## CsYCdSe₃ (Cmcm), cobalt substituting for yttrium (Co_Y), under the most favorable growth conditions for the defect
r²SCAN+rVV10 with HSE06 band edges results
formation energy with the Fermi level at midgap: 1.07 eV

## Ba₃Mn₂IrO₉ (R-3m)
r²SCAN results
magnetic moment per atom: 0.0 Bohr magnetons per atom

## ordered Cd₀.₅Zn₀.₅SnAs₂(101) slab (I-4), top layer As, then Zn, As and Sn and, on the other side, top layer Cd, then As
r²SCAN+rVV10 results
mean surface energy γ: 0.88 J/m²
mean direction-averaged surface stress (tensile positive): 0.8 N/m

## Cu₃Sb₀.₁₂₅As₀.₈₇₅S₄ (I-42m), chemically disordered alloy
HSE results
calculated SOC-corrected band gap: 0.69 eV
calculated smallest valence-to-conduction band separation at the same k-point: 0.81 eV
calculated band-gap bowing: 0.06 eV

## HP2-silicon disulfide(10-1) slab, top layer Si, then 4 S
r²SCAN results
calculated energy gap at the surface: 2.05 eV

## TlHgGaF6 (P312)
r²SCAN with HSE06 band edges results
remark: only lower bounds
n-type pinning energy below the conduction band minimum: 1.91 eV

## tetragonal scheelite bismuth orthovanadate, chlorine substituting for oxygen (Cl_O)
r²SCAN with HSE06 band edges results
(+1/0) thermodynamic transition level above the valence band edge: 2.23 eV
(+1/0) thermodynamic transition level below the conduction band edge: 1.05 eV

## Na₂MgCl₄(100) slab (Pbam), top layer Cl, then Cl and Na, from the bulk band edges
r²SCAN results
ionization energy: 7.8 eV

## thortveitite (Sc2Si2O7) (C2/m), (111) surface, ending in O over ScO
r²SCAN results
surface energy γ: 1.3 J/m²

## TiMnAl₂(100) slab (P4/mmm), top layer a half-occupied layer of Al, then TiMn
r²SCAN results
WF: 4.1 eV

## TmPt₂Si₂(103) slab (I4/mmm), top layer Pt, then Si
r²SCAN results
surface energy γ: 1.2 J/m²

## alpha-Ga2O3 (R-3c), interstitial Li, in the growth that favours it most
r²SCAN with HSE06 band edges results
formation energy with the Fermi level at midgap: 0.76 eV

## AgMgNiF6 (C2/c), (001) surface, ending in Ag over 3 F, from the bulk band edges
r²SCAN+U results
ionization energy: 6.4 eV

## sapphire (aluminium oxide), zirconium substituting for aluminum adjacent to hafnium substituting for aluminum (Zr_Al–Hf_Al)
PBE0 results
remark: some electrons of Hf_Al–Zr_Al(-3) may be the host's own
(-2/-3) thermodynamic transition level above the valence band edge: 8.39 eV

## Ca2CrSbO6 (P21/c), (010) surface, ending in 2 O over Ca
r²SCAN+U results
O surface-atom displacement along the outward normal, referenced to the slab center: -0.16 Å

## Cu4CdZnSn2S8 (P-42m), self-trapped electron
r²SCAN results
remark: no self-trapped carrier was found
stabilisation energy of the self-trapped state: 0.00 eV

## zirconium oxide (P4₂/nmc), terbium substituting for zirconium (Tb_Zr), under the most favorable growth conditions for the defect
r²SCAN with HSE06 band edges results
formation energy with the Fermi level at midgap: -0.07 eV

## potassium uranate (I4/mmm), potassium self-interstitial (Kᵢ)
r²SCAN with HSE06 band edges results
ZPL position for hole capture by a center of charge 0: 2.81 eV
lattice reorganization energy λ (h⁺ capture, initial q = 0): 0.35 eV
vertical emission energy for radiative hole capture by the 0 state: 2.46 eV
emission FWHM at room temperature for hole capture in charge state 0: 0.32 eV

## inverse perovskite Sr₃GeO(100) slab (Pnma), top layer 2 Sr, then Ge, from the bulk band edges
HSE results
E_vac − E_CBM: 1.0 eV

## Li₄UO₅ (I4/m)
r²SCAN with HSE06 band edges results
remark: only lower bounds
n-type pinning energy below the conduction band minimum: 0.05 eV

## Ag2Ga2Te3S (C2), (110) surface, ending in S over Ga, from the bulk band edges
HSE results
E_vac − E_CBM: 4.3 eV

## 4H-SiC (P63mc), B on Si's site next to interstitial O
HSE results
remark: B_Si–O_i(+1) can rearrange into a lower defect; B_Si–O_i can rearrange into a lower defect
pairing energy (positive means attraction) for B_Si[0] + Oᵢ[+1] → (B_Si-Oᵢ)[+1]: 2.27 eV

## brannerite-type zinc metavanadate (C2/m)
r²SCAN results
distance between the nearest vanadium and oxygen atoms: 1.66 Å
distance between the nearest zinc and oxygen atoms: 1.96 Å

## ordered CuIn₀.₅Al₀.₅Te₂ (I-42m), hydrogen at an interstitial site (Hᵢ), under the most favorable growth conditions for the defect
r²SCAN+rVV10 with HSE06 band edges results
defect formation energy at the valence band maximum (q = +1): 1.34 eV
defect formation energy at the valence band maximum (q = -1): 2.39 eV

## Mg(NO₃)₃(001) slab (Cc), top layer 3 O, then O
r²SCAN results
WF: 8.0 eV

## monoclinic hafnium dioxide, fluorine at an interstitial site adjacent to calcium substituting for hafnium (Fᵢ–Ca_Hf)
PBE0 results
remark: Ca_Hf–F_i can rearrange into a lower defect; F_i can rearrange into a lower defect
pairing energy (positive means attraction) for Ca_Hf[-2] + Fᵢ[-1] → (Ca_Hf-Fᵢ)[-3]: 0.12 eV

## C₁₇H₁₁NdO₁₁ (P-1)
r²SCAN+rVV10 results
remark: 4f levels left out
monolayer EA: 2.64 eV
layer height h from lowest to highest nucleus: 7.99 Å
layer-to-layer distance in the crystal: 6.24 Å
nearest atom-pair distance across the interlayer gap: 1.65 Å

## Na₂Pr₄O₂Cl₉(10-1) slab (P2₁/m), top layer 2 Cl, then Cl, from the bulk band edges
r²SCAN results
remark: 4f levels left out
ionization energy: 3.3 eV

## Y₄ScRu₅ (P4/mmm), neutral scandium vacancy (V_Sc), Sc-rich limit
r²SCAN results
remark: ends as Ru on Sc's site beside a vacancy of Ru
formation energy: 2.5 eV

## AgCuGa₂O₄ (P-6m2), oxygen self-interstitial (Oᵢ), under the most favorable growth conditions for the defect
r²SCAN with HSE06 band edges results
formation energy with the Fermi level at midgap: 1.39 eV

## dolomite calcium magnesium carbonate
r²SCAN results
formation energy from the elements: -2.3 eV per atom
measured: formation enthalpy -2333 kJ/mol (dolomite, 298.15 K)

## AgCuZnSiTe₄ (I-4), aluminum substituting for zinc (Al_Zn), under the most favorable growth conditions for the defect
r²SCAN+rVV10 with HSE06 band edges results
remark: further charges may be stable
formation energy with the Fermi level at midgap: 0.82 eV